Calculated properties

PBEsol gives the band of the antisymmetric deformation of CH3 bonded to N (mixed with the antisymmetric deformation of CH3 bonded to Si; 4 modes per cell) at the reacting site after the step SiMe3(NMe2) → SiMe3* + NMe2* on clean α-Al$_2$O$_3$(0001) surface (1.4 nm² per periodic cell) (remark: such values missed their lab check in r2SCAN+rVV10; the product may have lower forms) an ω$_{harm}$ (intensity-weighted mean) of 1413 cm-1.

HSE06 on r²SCAN geometries predicts that a Ga atom (bonded to 4 O at 1.83 to 1.91 Å) in amorphous In-Ga-Zn oxide (In:Ga:Zn = 1:1:4) (defect-free, quenched sample 4) (remark: such values missed their lab check; a learned potential made the glass) has a quadrupole interaction constant C_Q of the ⁷¹Ga nucleus of 24.7 MHz.